Simulation summary

reduced-density amorphous InGaZnO4 (ρ = 4.75 g cm⁻³), O atom (bonded to 4 In at 2.05 to 2.52 Å), defect-free, quenched sample 1 by LAK on r2SCAN geometries (remark: such values missed their lab check; a learned potential made the glass; the sign means little, as η is near 1) => ¹⁷O quadrupolar coupling constant C_Q -1.85 MHz